First-principles data

## otherwise H-covered Si(001)-2×1 with rebonded SB steps, reaction GeH3* + H* → GeH2* + H2(g) (elimination from an adsorbed fragment; the group's H leaves with the other site's H, and its Ge atom bonds to that site) at two neighbouring rebonded atoms at a step's foot (Si-GeH3 and Si-H), 4.73 nm² cell
transition-state theory on HSE06-D3(BJ)//r2SCAN+rVV10 results
remark: not checked against measurements
log₁₀ of the first-order rate constant for barrier crossing at 400 °C, in s⁻¹: -7.2
log₁₀ of the first-order rate constant for barrier crossing at 600 °C, in s⁻¹: -2.6
log₁₀ of the first-order rate constant for barrier crossing at 800 °C, in s⁻¹: 0.3
log₁₀ of the first-order rate constant for barrier crossing at 1000 °C, in s⁻¹: 2.4

## α-cristobalite SiO2(101) with 4.9 Q3 silanols (single Si-OH) per nm², reaction O-GaEt2* + NH3 → O-GaEt(NH2)* + C2H6 (co-reactant's ligand exchange; following O-H* + GaEt3 → O-GaEt2* + C2H6; the grafted Ga is bonded to one O and one OH of the surface), periodic surface cell, 1.63 nm²
transition-state theory on r2SCAN+rVV10 results
remark: this method missed its lab check on barriers
log10 of the rate coefficient in s⁻¹ for crossing the barrier out of the adsorbed state at 400 °C: 4.1

## otherwise clean Si(111)-(2×2) with adatoms, reaction H* + H* → H2(g) (recombinative desorption) at an adatom and the nearest rest atom (Si-H and Ge-H), periodic surface cell, 1.54 nm²
transition-state theory on RPBE//r2SCAN+rVV10 results
remark: r2SCAN+rVV10 missed its lab check on barriers
log₁₀ of the first-order rate constant for barrier crossing at 400 °C, in s⁻¹: -0.3
log₁₀ of the first-order rate constant for barrier crossing at 600 °C, in s⁻¹: 2.9
log₁₀ of the first-order rate constant for barrier crossing at 800 °C, in s⁻¹: 4.9
log₁₀ of the first-order rate constant for barrier crossing at 1000 °C, in s⁻¹: 6.3

## bare a-HfO2, etch step *Hf + *OH + HF(g) → *Hf-F + H2O(g) (HF turning OH into H2O; once the site has reacted with 1 HF), 1.19 nm^2 surface supercell
transition-state theory on r2SCAN+rVV10 results
remark: not checked against measurements; one patch of a glass that a learned potential made; the products lie above the transition state
log10 of the unimolecular rate constant in s⁻¹ at 25 °C, adsorbed state to transition state: 10.4
log10 of the unimolecular rate constant in s⁻¹ at 250 °C, adsorbed state to transition state: 11.3
log10 of the unimolecular rate constant in s⁻¹ at 600 °C, adsorbed state to transition state: 11.7

## β-Si3N4(0001) slab whose surface carries 6.0 F atoms and 6.0 NH species per nm², ligand transfer F* + Sn(acac)2 → acac* + SnF(acac), which hands acac to a top Si atom (originally bonded to 3 N and 1 F), 1.50 nm^2 surface supercell
transition-state theory on HSE06-D3(BJ)//r2SCAN+rVV10 results
remark: r2SCAN+rVV10 missed its lab check on barriers; a lower path may exist
log10 of the unimolecular rate constant in s⁻¹ at 150 °C, adsorbed state to transition state: -11.9
log10 of the unimolecular rate constant in s⁻¹ at 250 °C, adsorbed state to transition state: -7.1
log10 of the unimolecular rate constant in s⁻¹ at 350 °C, adsorbed state to transition state: -3.9

## clean Si(001)-2×1 at an in-plane strain of −1.5%, reaction Sb (second layer) + Si (top layer) → Sb (top layer) + Si (second layer) (direct exchange between the top two layers; the two bonded atoms swap places directly, with no adatom or vacancy to help), periodic surface cell, 2.29 nm²
transition-state theory on RPBE//r2SCAN+rVV10 results
remark: not checked against measurements
log₁₀ of the first-order rate constant for barrier crossing at 400 °C, in s⁻¹: 9.4
log₁₀ of the first-order rate constant for barrier crossing at 600 °C, in s⁻¹: 10.3
log₁₀ of the first-order rate constant for barrier crossing at 800 °C, in s⁻¹: 10.9
log₁₀ of the first-order rate constant for barrier crossing at 1000 °C, in s⁻¹: 11.2

## clean W(110), reaction Cl* + H* → HCl (ligand's removal by adsorbed hydrogen; following HCl → Cl* + H*), periodic surface cell, 1.13 nm²
transition-state theory on RPBE//r2SCAN+rVV10 results
remark: not checked against measurements; the products lie above the transition state
log₁₀ of the first-order rate constant for barrier crossing at 100 °C, in s⁻¹: -14.4
log₁₀ of the first-order rate constant for barrier crossing at 200 °C, in s⁻¹: -8.2
log₁₀ of the first-order rate constant for barrier crossing at 300 °C, in s⁻¹: -4.1
log₁₀ of the first-order rate constant for barrier crossing at 400 °C, in s⁻¹: -1.3